Calculated properties

[DFT-PBE] Au2GeO2 (C2/c): average electron effective mass = 0.77 mₑ
[DFT-r2SCAN] sodium chromate(VI) (Cmcm) (remark: doubtful): average electron effective mass = 3.33 mₑ
[DFT-PBEsol] ScSi2NbO8 (I-4m2), (110)-plane biaxial strain: -3.6%, cell clamped out of plane: average electron effective mass = 1.56 mₑ
[DFT-PBEsol] hafnium(IV) carbide (R3m): average electron effective mass = 0.42 mₑ
[DFT-PBEsol] Ba2SrO3 (P-3m1): average electron effective mass = 0.48 mₑ
[GLLB-SC] lithium tetrathiophosphate (I-42m), biaxially strained by +1.5% in the (110) plane (remark: doubtful): average electron effective mass = 1.24 mₑ
[DFT-PBE] LaLuAl2O6 (I-42m), biaxially strained by +1% in the (001) plane: average electron effective mass = 0.77 mₑ
[DFT (LDA)] ordered Ge0.25Si0.75 (Cm), +0.75% strain applied along the [100] axis: average electron effective mass = 0.27 mₑ
[DFT-PBEsol] K4AgAuBiSb (Cm): average electron effective mass = 0.34 mₑ
[rev-vdW-DF2] Sc2Ge2Te5 (P-3m1): average electron effective mass = 0.49 mₑ
[DFT-PBEsol] SnSiC2 (P3m1), -1.2% biaxial strain in the (0001) plane: average electron effective mass = 0.43 mₑ
[DFT (LDA)] orthorhombic silicon(IV) selenide (Ibam), biaxially strained by +3% in the (100) plane (remark: doubtful: it relaxed to a cell whose proportions differ from the given one's by over 8%): average electron effective mass = 0.50 mₑ